Calculated properties

With WC, we obtain for Pd5PtV2 in I4/mmm, #139 (remark: not the ground state) a total magnetic moment per atom of 0.30 Bohr magnetons per atom. Calculations on kotulskite (palladium monotelluride) in P63/mmc, #194 ((10-10)-plane biaxial strain: +2.4%) with PET-MAD-S 1.6 (machine-learned potential) yield an energy relative to the unstrained structure of 4.236 meV/atom and a mean in-plane stress (negative in compression) of 1.341 GPa.